First-principles data

fluorinated MgO(111), with 13.1 bridging F per nm², surface Mg atom (bonded to 3 F and 3 O; 1.0 Å below the surface's top heavy atom; one of 12 alike) | PBEsol ΔSCF on r2SCAN+rVV10 geometries (remark: its lab check passed, but had no case like this) | E$_B$(Mg 2p3/2) − E$_B$(substrate Mg 2p3/2): 0.74 eV